When the vacancy–H complex (Vac_O–H_i) in InGaZnO4 [P2/m, No. 10] (Ga and Zn ordered in rows, charge +1, on the O site with 2 Ga at 1.88 to 2.15 Å and 2 Zn at 1.97 Å, atom: Zn with 4 O at 1.96 to 2.20 Å, 2.0 Å from the defect) is calculated with PBEsol ΔSCF on r2SCAN geometries (remark: such values missed their lab check, which had only other elements), the ΔBE(Zn 2p) vs. defect-free bulk is 0.80 eV.